First-principles data

DFT (PBEsol) run on TiTa2C3 [C2/m, No. 12], -3% [100] uniaxial strain finished: density of states within about 0.4 eV of the Fermi energy = 0.293 states/eV per atom, strain energy per atom = 19.76 meV/atom, uniaxial stress (tension positive) = -20.82 GPa
DFT (LDA) run on Hf6C5 [C2/m, No. 12], cell parameters taken from Nb6C5 finished: density of states within about 0.4 eV of the Fermi energy = 0.211 states/eV per atom
GFN1-xTB (tight binding) run on SbB7N8 [Amm2, No. 38] finished: density of states within about 0.4 eV of the Fermi energy = 0.231 states/eV per atom
DFT (PBEsol) run on SiNb2N3 [P-3m1, No. 164], -3.6% (0001) biaxial strain finished: density of states within about 0.4 eV of the Fermi energy = 0.289 states/eV per atom
DFT (LDA) run on MnS2 [Pa-3] (remark: doubtful: the average over energy may be far from the value at the Fermi level itself, and can even change the other way) finished: density of states within about 0.4 eV of the Fermi energy = 0.769 states/eV per atom
DFT (PBEsol) run on TiVO4 [Pmmm] finished: density of states within about 0.4 eV of the Fermi energy = 0.396 states/eV per atom, spin polarization around the Fermi energy = 89.07 %, largest atomic spin magnetic moment = 0.814 Bohr magnetons
SCAN run on PbSnGeSi [Pmm2, No. 25], +1.5% (001) biaxial strain finished: density of states within about 0.4 eV of the Fermi energy = 0.086 states/eV per atom
DFT (r2SCAN) run on Ir2RuWO8 [Cmmm, No. 65], -3% (100) biaxial strain finished: density of states within about 0.4 eV of the Fermi energy = 0.334 states/eV per atom, strain energy per atom = 44.12 meV/atom, mean in-plane stress σ∥ (positive = tensile) = -22.53 GPa
DFT (PBEsol) run on Al6Ru4EuLa [P6/mmm, No. 191] finished: density of states within about 0.4 eV of the Fermi energy = 1.050 states/eV per atom, spin polarization around the Fermi energy = 28.48 %, largest atomic spin magnetic moment = 6.427 Bohr magnetons
MS2 run on Si3As4 [Fd-3m, No. 227] (remark: doubtful) finished: density of states within about 0.4 eV of the Fermi energy = 0.357 states/eV per atom
DFT (PBEsol) run on Sn5Si9 [Imm2, No. 44], cell parameters taken from Ge5Si9 finished: density of states within about 0.4 eV of the Fermi energy = 0.138 states/eV per atom
DFT (LDA) run on HfMo2N3 [P-3m1] finished: density of states within about 0.4 eV of the Fermi energy = 0.351 states/eV per atom
DFT (PBE) run on Al7Pt3 [Im-3m, No. 229] (remark: doubtful) finished: density of states within about 0.4 eV of the Fermi energy = 0.255 states/eV per atom
RPBE run on Fe2KS6 [Fd-3m, No. 227] (remark: not the ground state) finished: density of states within about 0.4 eV of the Fermi energy = 0.783 states/eV per atom, spin polarization around the Fermi energy = -31.93 %, largest atomic spin magnetic moment = 1.792 Bohr magnetons
DFT (r2SCAN) run on Ti4Zr3N7 [Immm, No. 71], -2% (100) biaxial strain finished: density of states within about 0.4 eV of the Fermi energy = 0.372 states/eV per atom
DFT (PBEsol) run on Sn2Si6C7Ge [P3m1], -2% biaxial strain in the (0001) plane finished: density of states within about 0.4 eV of the Fermi energy = 0.162 states/eV per atom, strain energy per atom = 3.504 meV/atom, mean in-plane stress σ∥ (positive = tensile) = 2.682 GPa